Simulation summary

CCSD(T)//PBE0-D3(BJ) predicts that the gas-phase reaction SiCl3N(C(CH3)(NCH3))(CH3) → CH3NC(CH3)NCH2 + SiHCl3 (remark: not checked against measurements) has a reaction enthalpy at 298 K of 202.9 kJ/mol.
DD-RSH-CAM gives the O(i) defect in InAl7N8 in Cm, monoclinic (ordered phase of the alloy) (remark: a lower state may be missing; a charge may not be stable; this method missed its lab check) a transition level above valence band (+2/+1) of 0.19 eV and a transition level below conduction band (+2/+1) of 5.03 eV.
LAK on r2SCAN geometries gives an In atom (neighbours O at 2.06, 2.09, 2.12, 2.15 and 2.39 Å; nearest metal In at 3.29 Å; 2.2 Å from the defect) at an O vacancy (charge +2; the missing O was bonded to 2 In and 1 Ga; nearest metals In at 2.2 Å, In at 2.2 Å, Ga at 2.3 Å, Ga at 3.5 Å and Ga at 3.5 Å) in amorphous In-Ga oxide (In:Ga = 1:1) (remark: such values missed their lab check, which had only other elements; a learned potential made the glass) a quadrupole coupling C_Q of ¹¹⁵In of -188 MHz and a field-gradient asymmetry η of 0.57.
ωB97M-V//ωB97X-D3(BJ) gives gaseous GeH2(NiPr2) (name: (diisopropylamido)dihydridogermanium) (remark: not checked against measurements) an adiabatic ionization energy of 6.18 eV.
LAK on r2SCAN geometries gives an O atom (bonded to 2 In, 1 Ga and 1 Zn; 2.73 Å from the defect) at interstitial H (charge -1; as H on metal; nearest metals In at 1.8 Å, In at 2.0 Å, In at 3.0 Å, Ga at 3.0 Å and Zn at 3.2 Å) in a-InGaZnO (In:Ga:Zn = 2:1:2) (remark: such values missed their lab check; a learned potential made the glass; usually not the lowest form at this charge) a quadrupole coupling C_Q of ¹⁷O of -2.45 MHz.
HISS gives substitutional Ti on an Hf site near the amorphous HfO2/amorphous SiO2 interface (0.4 Å into the amorphous HfO2 from interface 2, at a site bonded to 7 O, Fermi level at the VBM of amorphous HfO2, against hcp Ti and hcp Hf) (remark: one site in one model; a hybrid's energy for a metal is a doubtful reference; not checked against measurements) a formation energy (charge 0) of 1.59 eV and a formation energy (charge -2) of 10.15 eV.
r2SCAN+rVV10 gives AlMe3 adsorbed on bare Ag(111) (coverage 0.87 per nm², intact) a deformation energy of the surface of 0.01 eV, a deformation energy of the adsorbate of 0.35 eV, an interaction energy of the deformed adsorbate and surface of -1.27 eV and a nonlocal dispersion term of the adsorption energy of -0.47 eV.
LAK on r2SCAN+rVV10 geometries predicts that Mo-site-doped 2H-MoSe2 (P63/mmc) with an atomic ratio Ta/(Mo + Ta) of 2% (3.2×10²⁰ cm⁻³) (bulk layered material, ordered neutral dopants, lattice constants fixed at pristine r2SCAN+rVV10 values, SOC neglected) (remark: not checked against measurements) has a Fermi level below the valence band edge (undoped host with as many holes in rigid bands) of 0.182 eV and a density of states at the Fermi level (undoped host with as many holes in rigid bands) of 2.7e+21 per eV per cm³.
PBEsol + Landauer transport predicts that Ir substituting for Al at the asymmetric 52.2° grain boundary (3 -4 0)/(2 -11 10) (Σ75) in CsCl-type IrAl (lowest arrangement found, 5.95 antisite atoms per nm²) (remark: the same calculation in r2SCAN missed its lab check on pure metals' clean boundaries; may not be converged) has a specific resistance of 8.14 fΩ m², a mean electron reflection probability of 72.6 % and a Landauer conductance per area of 0.08921 ×10¹⁵ S/m².
r2SCAN-D4//PBE0-D3(BJ) predicts that the gas-phase reaction Ti(C5Me5)(OMe)3 → Ti(C5Me5)(OMe)2 + OMe (remark: not checked against measurements) has a bond dissociation enthalpy at 298 K of 361.6 kJ/mol.
transition-state theory on rev-vdW-DF2//r2SCAN+rVV10 gives HfCl4 adsorbed on a full inhibitor layer of bis(dimethylamino)dimethylsilane (bound by SiMe2(NMe2)2 → SiC6H17N2* + ½ H2; 1.9 per nm²) on bare Ru(0001) slab (lateral cell area: 1.57 nm²) (remark: not checked against measurements; with estimated vibrations) a Arrhenius activation energy of molecular desorption (250 °C) of 0.57 eV, a log10 of the rate constant of molecular desorption in s⁻¹ (150 °C) of 10.8, a log10 of the rate constant of molecular desorption in s⁻¹ (250 °C) of 12.1 and a log10 of the rate constant of molecular desorption in s⁻¹ (350 °C) of 13.0.
r2SCAN+rVV10 predicts that HfO2:Si (6.25 cat%) in the monoclinic P21/c phase (epitaxially strained to the (111) plane of the polar phase at +1% biaxial strain, in its own lowest-energy orientation, single Hf30Si2O64 SQS) (remark: the monoclinic phase is strongly distorted) has a mean Bader charge of Si of 3.31 e, a mean Bader charge of Hf of 2.73 e and a mean Bader charge of O of -1.39 e.
rev-vdW-DF2 predicts that a (213)-oriented surface of VAl3 in I4/mmm, tetragonal (outer planes as cut: Al/V/Al/Al at depths of 0.0/0.4/0.7/1.1 Å, axes: 3.8 × 3.8 × 8.3 Å) (remark: not checked against measurements) has a surface energy (at mid-range chemical potentials) of 2.1 J/m2, a surface energy (Al-poor limit) of 2.0 J/m2 and a surface energy (Al-rich limit) of 2.1 J/m2.
r2SCAN+rVV10 gives polar orthorhombic (Pca21) HfO2 with La on 12.5% of the cation sites and W on 6.25% of the cation sites (stress-free, one Hf26La4W2O64 SQS, most favourable unconstrained ferroelectric reversal path identified in a cell of 32 f.u.) (remark: the saddle is unconfirmed) a volume per cation site (at the transition state) of 36.05 Å³ and a calculated band gap (at the transition state) of 3.2 eV.
binary-encounter-Bethe (BEB) theory on Hartree-Fock orbitals with an ωB97M-V threshold predicts that gaseous HfMe(OMe) (name: methoxo(methyl)hafnium) (remark: not checked against measurements; Hartree-Fock's electronic state may differ from DFT's) has a peak total electron-impact ionization cross section of 12.8 Å² and an electron energy at the peak of the ionization cross section of 66 eV.
PBEsol predicts that the 8-formula-unit SrTiO3 perovskite supercell with 6 La substituted for Sr and 6 Al for Ti (one quasi-random cell, stress-free, space group Ama2, pseudocubic axes a ≤ b ≤ c) (remark: the same calculation in PBEsol on the r2SCAN+rVV10 structure missed its lab check) has an optical permittivity along a of 5.02, an optical permittivity along b of 5.00 and an optical permittivity along c of 5.00.
RPBE//rev-vdW-DF2 predicts that CH2CH2OH(a) → CH2CHOH(a) + H(a) on the Ni(111) facet (remark: not checked against measurements) has a reaction energy (each species adsorbed separately) of -0.16 eV.
HSE06+rVV10 on r2SCAN+rVV10 geometries predicts that one nickel atom on an unsupported, defect-free monolayer of 1T-PtS2 (adatom binding site, substrate supercell of 48 atoms) has a highest filled level relative to the vacuum (on the atom's side) of -5.87 eV and a lowest empty level relative to the vacuum (on the atom's side) of -4.49 eV.
r²SCAN gives H at an interstitial site in amorphous In-Zn oxide (In:Zn = 1:5 at. ratio) (q = +1, H attached to an O that binds Zn at 2.03 Å, In at 2.24 Å and In at 2.26 Å, with the second-nearest O 1.58 Å from H) (remark: a learned potential made the glass; this method's wavenumbers just missed their lab check) a harmonic O-H stretch wavenumber of 2790 cm-1, a O-H bond length of 1.011 Å and a Bader charge of H of 0.61 e.
LAK on r2SCAN geometries gives Bi-doped SiGe (F-43m, 8.7×10²⁰ cm⁻³, 3.7% of Ge sites substituted) (ordered alloy supercell, periodic charge-neutral doping, pristine r2SCAN lattice constants, SOC not included) (remark: the same calculation in HSE06 missed its lab check) a Fermi level above the valence band edge of 1.293 eV, an optical effective mass of the electrons of 0.390 m_e and a unscreened plasma energy of 1.75 eV.
HSE06 gives the Hg(Si) defect in α-quartz SiO2 (total magnetic moment 1 μB for q = -1 and 0 μB for q = -2, metastable configuration at q = -1) a transition level above valence band (-1/-2) of 3.68 eV and a transition level below conduction band (-1/-2) of 4.14 eV.
scalar-relativistic ωB97M-V predicts that a single gas-phase pair of neutral Te and I atoms (energies in the center-of-mass system, classical scattering by the repulsive branch of the lowest state identified) (remark: not checked against measurements) has a momentum-transfer cross section (at 100 eV) of 6.14 Å², a momentum-transfer cross section (at 300 eV) of 3.87 Å², a momentum-transfer cross section (at 1000 eV) of 2.17 Å² and a momentum-transfer cross section (at 3000 eV) of 1.15 Å².
LAK on r2SCAN geometries gives an In atom (bonded to 6 O at 2.07 to 2.48 Å) in InGaZnO4 in a low-density amorphous state at 5.53 g/cm³ (undefected host, quenched structure no. 8) (remark: such values missed their lab check, which had only other elements; a learned potential made the glass) a quadrupole coupling C_Q of ¹¹⁵In of -310 MHz.
r2SCAN-D4//ωB97X-D3(BJ) predicts that the gas-phase reaction Si(CH3)3(OCH3) + Si(OH)3(Si(OH)3) → Si(CH3)3(Si(OH)3) + Si(OH)3(OCH3) (second reactant: a molecular model of an oxygen vacancy, which is an Si-Si bond; surface modeled: silica) (remark: not checked against measurements) has an activation enthalpy at 298 K (from separated reactants, singlet path) of 132.8 kJ/mol.
LAK on r2SCAN geometries gives an O atom (neighbours Zn at 1.95 Å (which has 4 O), Zn at 1.99 Å (5 O), Zn at 2.13 Å (4 O), In at 2.14 Å (3 O); 3.32 Å from the defect) at an O vacancy holding one H (charge 0; as H on metal; the missing O was bonded to 1 In and 2 Ga; nearest metals In at 1.9 Å, Zn at 2.0 Å, In at 2.4 Å, In at 2.5 Å and Ga at 3.4 Å) in a-InGaZnO (In:Ga:Zn = 4:1:1) (remark: not checked against measurements; a learned potential made the glass; the structure isn't a minimum in HSE06; this form is never the stable one in HSE06) an isotropic ¹⁷O hyperfine coupling of -33.2 MHz, a principal ¹⁷O hyperfine value (smallest in size) of -22.4 MHz, a principal ¹⁷O hyperfine value (middle in size) of -22.6 MHz and a principal ¹⁷O hyperfine value (largest in size) of -54.5 MHz.
rev-vdW-DF2//r2SCAN+rVV10 gives the reaction Sn* + 4 F* + 2 Hhfac(g) → Sn vacancy + SnF2(hfac)2(g) + 2 HF(g) at a top Sn atom (originally bonded to 6 F) on (001)-oriented SnF4 surface (lateral cell area of 1.65 nm²) (remark: r2SCAN+rVV10 missed its lab check on which materials etch) an overall reaction energy per atom removed of 2.74 eV.
binary-encounter-Bethe (BEB) theory on Hartree-Fock orbitals with an ωB97M-V threshold predicts that gaseous Fe(C2Me2)(CO)3 (name: (2-butyne)tricarbonyliron) (remark: not checked against measurements; its ionization threshold is unsure; Hartree-Fock's electronic state may differ from DFT's) has a peak total electron-impact ionization cross section of 19.8 Å² and an electron energy at the peak of the ionization cross section of 90 eV.
r²SCAN gives substitutional N at the O site in a-InGaZnO with In:Ga:Zn = 4:2:3 (oxygen position formerly bound to one zinc (2.08 Å) and three indium atoms (2.11, 2.18, 2.21 Å)) (remark: a learned potential made the glass; not checked against measurements, and a related check on crystals missed; one site in one model) a transition level above valence band (+1/-1) of 0.45 eV.
transition-state theory on optB88-vdW//r2SCAN+rVV10 gives MoO2Cl2 adsorbed on a full inhibitor layer of ethanethiol (bound by EtSH + OH* → C2H5S* + H2O; 4.5 per nm²), less one molecule per cell, on amorphous Al2O3 with 7.2 OH/nm² (lateral cell area: 1.11 nm²) (remark: not checked against measurements; one patch of a glass that a learned potential made; the slab has a lower form; with estimated vibrations) a Arrhenius activation energy of molecular desorption (400 °C) of 1.13 eV, a log10 of the rate constant of molecular desorption in s⁻¹ (250 °C) of 7.2, a log10 of the rate constant of molecular desorption in s⁻¹ (400 °C) of 9.7 and a log10 of the rate constant of molecular desorption in s⁻¹ (550 °C) of 11.2.
DD-PBE0 on HSE06 geometries gives a V(O)-Si(Hf) pair in monoclinic HfO2 in P21/c, monoclinic (charge -1, spin 1/2, on the O site with 3 Hf at a mean 2.08 Å, about C1 symmetry, nucleus: O with 1 Si at 1.74 Å and 2 Hf at 2.09 to 2.13 Å, 1.74 Å from the atom with the most spin) an isotropic ¹⁷O hyperfine coupling a of -7.13 MHz, an axial ¹⁷O hyperfine coupling b (A∥ = a + 2b) of -2.68 MHz and a net spin on the atom (in its Voronoi cell) of 0.030 electrons.
r2SCAN on r2SCAN+rVV10 geometries predicts that one CO molecule in Si36O75H6 model of amorphous SiO2 with a 1:6 OH-to-Si ratio (at the minimum-energy site of one simulation cell, centre 3 Å from the closest atom of the guest-free glass, closest contact O···O = 3.06 Å) (remark: not checked against measurements; the glass is a bond-switching model) has a solution energy (from the free gas, negative if bound) of -0.03 eV.
ωB97X-D3(BJ) gives the transition structure for the gas-phase conversion of HfCl4 and Si(NH2)3 into HfCl3 and SiCl(NH2)3 (doublet path; second reactant: a molecular model of a K centre, which is a threefold Si with an unpaired electron; surface modeled: silicon nitride) (remark: another of the model's groups binds in the highest saddle, which may lie too low) a Hf-Cl distance (breaking bond) of 2.63 Å, a Hf-Cl Mayer bond order (breaking bond) of 0.43, a Si-Cl distance (forming bond) of 2.22 Å and a Si-Cl Mayer bond order (forming bond) of 0.79.